Within HISS, a vacancy of C in 4H-SiC (P63mc) (on the quasi-cubic site of C, net spin 1 μB at charge +1 and 0 μB at charge 0, in a metastable form at charge 0) (remark: a lower electronic state was found; such values missed their lab check) is found to have an E(q = +1, R$_{eq}$ of q = 0) − E(q = +1, R$_{eq}$ of q = +1) of 0.80 eV, a Huang–Rhys factor on the q = +1 potential energy surface, starting from the q = 0 structure of 18, an effective phonon energy at charge +1, +1/0 configuration coordinate of 41 meV, an E(q = 0, R$_{eq}$ of q = +1) − E(q = 0, R$_{eq}$ of q = 0) of 0.73 eV, a Huang–Rhys factor on the q = 0 potential energy surface, starting from the q = +1 structure of 16 and an effective phonon energy at charge 0, +1/0 configuration coordinate of 42 meV.
Within DD-r²SCAN, a Pt interstitial in β-silicon nitride (net spin 0 μB at charge +2 and 1 μB at charge +1) (remark: the spin is unsure; a lower electronic state was found; such values missed their lab check) is found to have an E(q = +2, R$_{eq}$ of q = +1) − E(q = +2, R$_{eq}$ of q = +2) of 1.03 eV, a Huang–Rhys factor on the q = +2 potential energy surface, starting from the q = +1 structure of 17, an effective phonon energy at charge +2, +2/+1 configuration coordinate of 55 meV, an E(q = +1, R$_{eq}$ of q = +2) − E(q = +1, R$_{eq}$ of q = +1) of 1.11 eV, a Huang–Rhys factor on the q = +1 potential energy surface, starting from the q = +2 structure of 20 and an effective phonon energy at charge +1, +2/+1 configuration coordinate of 49 meV.
Within DFT (r2SCAN), substitutional Ag on the Ga site in wurtzite gallium nitride (P6$_{3}$mc) (net spin 3 μB at charge +1 and 2 μB at charge 0) (remark: such values missed their lab check) is found to have an E(q = +1, R$_{eq}$ of q = 0) − E(q = +1, R$_{eq}$ of q = +1) of 0.31 eV, a Huang–Rhys factor on the q = +1 potential energy surface, starting from the q = 0 structure of 7.9, an effective phonon energy at charge +1, +1/0 configuration coordinate of 27 meV, an E(q = 0, R$_{eq}$ of q = +1) − E(q = 0, R$_{eq}$ of q = 0) of 0.33 eV, a Huang–Rhys factor on the q = 0 potential energy surface, starting from the q = +1 structure of 8.0 and an effective phonon energy at charge 0, +1/0 configuration coordinate of 29 meV.
Si on Ga's site next to a vacancy of O in InGaZnO4 (P2/m) (with its cations ordered, on the O site with 2 Ga + 2 Zn neighbours at a mean 1.99 Å, net spin 1 μB at charge +2 and 0 μB at charge +1, in a metastable form at charge +2) was studied in HISS (remark: one charge is never the lowest (negative U); the pair isn't bound at some charges; such values missed their lab check), where its E(q = +2, R$_{eq}$ of q = +1) − E(q = +2, R$_{eq}$ of q = +2) equals 1.48 eV, its Huang–Rhys factor on the q = +2 potential energy surface, starting from the q = +1 structure equals 70, its effective phonon energy at charge +2, +2/+1 configuration coordinate equals 18 meV, its E(q = +1, R$_{eq}$ of q = +2) − E(q = +1, R$_{eq}$ of q = +1) equals 1.34 eV, its Huang–Rhys factor on the q = +1 potential energy surface, starting from the q = +2 structure equals 55 and its effective phonon energy at charge +1, +2/+1 configuration coordinate equals 21 meV.
The complex formed by a Sn substitutional and the Si self-interstitial in c-silicon (net spin 0 μB at charge +2 and 1 μB at charge +1) was studied in DFT (r2SCAN) (remark: one charge is never the lowest (negative U); such values missed their lab check), where its E(q = +2, R$_{eq}$ of q = +1) − E(q = +2, R$_{eq}$ of q = +2) equals 0.28 eV, its Huang–Rhys factor on the q = +2 potential energy surface, starting from the q = +1 structure equals 14, its effective phonon energy at charge +2, +2/+1 configuration coordinate equals 20 meV and its effective phonon energy at charge +1, +2/+1 configuration coordinate equals 17 meV.
Within HISS, Be on C's site in C (Fd-3m) (net spin 1 μB at charge -1 and 0 μB at charge -2) (remark: such values missed their lab check) is found to have an E(q = -1, R$_{eq}$ of q = -2) − E(q = -1, R$_{eq}$ of q = -1) of 0.39 eV, a Huang–Rhys factor on the q = -1 potential energy surface, starting from the q = -2 structure of 3.5, an effective phonon energy at charge -1, -1/-2 configuration coordinate of 109 meV, an E(q = -2, R$_{eq}$ of q = -1) − E(q = -2, R$_{eq}$ of q = -2) of 0.44 eV, a Huang–Rhys factor on the q = -2 potential energy surface, starting from the q = -1 structure of 3.3 and an effective phonon energy at charge -2, -1/-2 configuration coordinate of 135 meV.
Substitutional Os on the Al site in α-aluminum oxide (R$\bar{3}$c) (net spin 2 μB at charge +1 and 1 μB at charge 0) was studied in HISS (remark: such values missed their lab check), where its E(q = +1, R$_{eq}$ of q = 0) − E(q = +1, R$_{eq}$ of q = +1) equals 1.10 eV, its Huang–Rhys factor on the q = +1 potential energy surface, starting from the q = 0 structure equals 12, its effective phonon energy at charge +1, +1/0 configuration coordinate equals 80 meV, its E(q = 0, R$_{eq}$ of q = +1) − E(q = 0, R$_{eq}$ of q = 0) equals 1.12 eV, its Huang–Rhys factor on the q = 0 potential energy surface, starting from the q = +1 structure equals 13 and its effective phonon energy at charge 0, +1/0 configuration coordinate equals 79 meV.
Within DFT (r2SCAN), the complex formed by a C substitutional and a H interstitial in diamond-cubic germanium (net spin 1 μB at charge 0 and 0 μB at charge -1, in a metastable form at charge -1) (remark: such values missed their lab check) is found to have an E(q = 0, R$_{eq}$ of q = -1) − E(q = 0, R$_{eq}$ of q = 0) of 0.21 eV, a Huang–Rhys factor on the q = 0 potential energy surface, starting from the q = -1 structure of 17, an effective phonon energy at charge 0, 0/-1 configuration coordinate of 13 meV, an E(q = -1, R$_{eq}$ of q = 0) − E(q = -1, R$_{eq}$ of q = -1) of 0.14 eV, a Huang–Rhys factor on the q = -1 potential energy surface, starting from the q = 0 structure of 11 and an effective phonon energy at charge -1, 0/-1 configuration coordinate of 12 meV.
An O-site vacancy in low quartz (silica) (net spin 0 μB at charge 0 and 1 μB at charge -1) was studied in DD-r²SCAN (remark: the same atoms are lower as another defect; such values missed their lab check), where its E(q = 0, R$_{eq}$ of q = -1) − E(q = 0, R$_{eq}$ of q = 0) equals 2.03 eV, its Huang–Rhys factor on the q = 0 potential energy surface, starting from the q = -1 structure equals 66, its effective phonon energy at charge 0, 0/-1 configuration coordinate equals 27 meV, its effective phonon energy at charge -1, 0/-1 configuration coordinate equals 29 meV and its emission bandwidth at 0 K for hole capture by a center of charge -1 equals 0.67 eV.
Substitutional As on the O site in monoclinic hafnia (on the O site with 3 Hf neighbours at a mean 2.08 Å, net spin 0 μB at charge +3 and 1 μB at charge +2, in a metastable form at charge +3) was studied in DFT (r2SCAN) (remark: it has rearranged away from the named sites; one charge is never the lowest (negative U); such values missed their lab check), where its E(q = +3, R$_{eq}$ of q = +2) − E(q = +3, R$_{eq}$ of q = +3) equals 1.27 eV, its Huang–Rhys factor on the q = +3 potential energy surface, starting from the q = +2 structure equals 34, its effective phonon energy at charge +3, +3/+2 configuration coordinate equals 32 meV, its E(q = +2, R$_{eq}$ of q = +3) − E(q = +2, R$_{eq}$ of q = +2) equals 1.74 eV, its Huang–Rhys factor on the q = +2 potential energy surface, starting from the q = +3 structure equals 65 and its effective phonon energy at charge +2, +3/+2 configuration coordinate equals 24 meV.
Substitutional W on the Hf site in ordered Hf$_{0.5}$Zr$_{0.5}$O$_{2}$ (Pc) (net spin 3 μB at charge -1 and 2 μB at charge -2) was studied in DD-r²SCAN (remark: one charge is never the lowest (negative U); from an extrapolated curve; such values missed their lab check), where its E(q = -2, R$_{eq}$ of q = -1) − E(q = -2, R$_{eq}$ of q = -2) equals 1.06 eV and its Huang–Rhys factor on the q = -2 potential energy surface, starting from the q = -1 structure equals 34.
Within DFT (r2SCAN), Si on Al's site in wurtzite AlN (P63mc) (net spin 1 μB at charge 0 and 0 μB at charge -1) (remark: one charge is never the lowest (negative U); such values missed their lab check) is found to have an E(q = 0, R$_{eq}$ of q = -1) − E(q = 0, R$_{eq}$ of q = 0) of 1.82 eV, a Huang–Rhys factor on the q = 0 potential energy surface, starting from the q = -1 structure of 32, an effective phonon energy at charge 0, 0/-1 configuration coordinate of 53 meV, an effective phonon energy at charge -1, 0/-1 configuration coordinate of 48 meV and an emission bandwidth at 0 K for hole capture by a center of charge -1 of 0.69 eV.
Within DFT (r2SCAN), the complex formed by substitutional Si on the Ga site and an As-site vacancy in zinc-blende gallium arsenide (F$\bar{4}$3m) (net spin 0 μB at charge 0 and 1 μB at charge -1) (remark: the same atoms are lower as another defect; such values missed their lab check) is found to have an E(q = 0, R$_{eq}$ of q = -1) − E(q = 0, R$_{eq}$ of q = 0) of 0.30 eV and an E(q = -1, R$_{eq}$ of q = 0) − E(q = -1, R$_{eq}$ of q = -1) of 0.47 eV.
A Si-site vacancy in zinc-blende Si$_{0.5}$Ge$_{0.5}$ (an ordered alloy, net spin 2 μB at charge 0 and 3 μB at charge -1, in a metastable form at charge 0) was studied in DFT (r2SCAN) (remark: the spin is unsure; such values missed their lab check), where its E(q = 0, R$_{eq}$ of q = -1) − E(q = 0, R$_{eq}$ of q = 0) equals 0.03 eV, its Huang–Rhys factor on the q = 0 potential energy surface, starting from the q = -1 structure equals 2.9, its effective phonon energy at charge 0, 0/-1 configuration coordinate equals 11 meV, its E(q = -1, R$_{eq}$ of q = 0) − E(q = -1, R$_{eq}$ of q = -1) equals 0.05 eV, its Huang–Rhys factor on the q = -1 potential energy surface, starting from the q = 0 structure equals 3.4 and its effective phonon energy at charge -1, 0/-1 configuration coordinate equals 14 meV.
Substitutional C on the O site in beta-gallium(III) oxide (C2/m) (on the O site with 3 Ga neighbours at a mean 1.91 Å, net spin 1 μB at charge +3 and 0 μB at charge +2, in a metastable form at charge +2) was studied in hybrid DFT (HSE06) (remark: it has rearranged away from the named sites; one charge is never the lowest (negative U); such values missed their lab check), where its E(q = +3, R$_{eq}$ of q = +2) − E(q = +3, R$_{eq}$ of q = +3) equals 1.53 eV, its Huang–Rhys factor on the q = +3 potential energy surface, starting from the q = +2 structure equals 57, its effective phonon energy at charge +3, +3/+2 configuration coordinate equals 23 meV, its E(q = +2, R$_{eq}$ of q = +3) − E(q = +2, R$_{eq}$ of q = +2) equals 1.67 eV, its Huang–Rhys factor on the q = +2 potential energy surface, starting from the q = +3 structure equals 43 and its effective phonon energy at charge +2, +3/+2 configuration coordinate equals 35 meV.